Hf2ZrTi3In2 (space group Fmmm) | PET-OMat-S (machine-learned potential) | B_0: 93 GPa
NbW2MoB4 (space group Amm2), neutral B vacancy (site 1 of 3), 24-atom cell, from the pure elements | PBEsol | formation enthalpy: 1.61 eV
La9AlSn2 (space group P4/mmm), Pb(Sn) defect, 1 out of 4 | r2SCAN | mean density of states in a window of roughly ±0.4 eV centred on E_F: 1.158 states/eV per atom
Si11C (space group Pmm2), V(Si)^{×} defect (site 7 of 7), 48-atom simulation cell, Si-rich chemical potentials | PBEsol | formation enthalpy: 1.79 eV
Co2Cu2Al(0 0 1) (space group I4/mmm), 7.1 Å thick film | HSE06 (remark: doubtful: the run may have ended in a false, metastable or unconverged electronic or spin state) | magnetic moment: 0.56 μB/atom
PbBiO2F (space group P21/m), V(O)^{×} defect (next to 1 Bi and 3 Pb), 30-site supercell | M05-2X (remark: doubtful) | calculated widest DOS gap near the Fermi level E_F: 3.084 eV
ZrSn2Se6 (space group P-31m) | SOGGA (remark: doubtful: the gap is so narrow that the bands may be crossed or inverted) | calculated minimum direct energy gap: 0.298 eV
Y2CoSi2(0 1 0) (space group C2/m), 8.2 Å thick film | PBEsol | magnetic moment: 0.02 μB/atom
Sc3IrO7 (space group C2221), Sc(i)^{×} defect, relative to the pure elements, supercell of 44 atoms | r2SCAN (remark: not the ground state) | formation enthalpy: -5.78 eV
KNaPH(11-20) (space group P3m1), 12.4 Å thick film | LDA | calculated band-gap energy: 0.86 eV
Hf3Ti2Se9Te (space group P3m1), V substituting for Hf (site 1 of 3), 1 in 9 | r2SCAN+D3(BJ) | mean density of states in a window of roughly ±0.4 eV centred on E_F: 0.241 states/eV per atom | spin polarisation of the electronic states near the Fermi level: 26.78 % | total spin magnetic moment of the cell: 1.364 Bohr magnetons | largest single-site spin moment (m_max): 1.600 Bohr magnetons
SnPb3Se2Te2 (space group Fmm2) | r2SCAN+rVV10+SOC | Pb2SeTe–Sn2SeTe mixing energy (Pmm2 endmembers as reference): -2.226 meV atom⁻¹
HfZrAsP (space group P-3m1) | PBEsol | formation energy from the elements: -1.34 eV per atom
La4AgZn2Al (space group R-3m), Sn(Al) defect, 1 out of 4 | PBEsol | mean density of states in a window of roughly ±0.4 eV centred on E_F: 0.943 states/eV per atom
Te (space group Pm-3m), (001) surface, 9.5 Å film | SevenNet-0 (machine-learned potential) (remark: doubtful: the cells may differ in a second way, such as a distortion that only some of them made, so their differences needn't come from the stated change) | E_surf: 0.07 J m-2
Mg6SiO8 (space group Fm-3m), V(O)^{×} defect (6-fold site), 60-site supercell | r2SCAN | average outward displacement of the defect's nearest neighbors: 0.004 Å | maximum host-atom displacement: 0.007 Å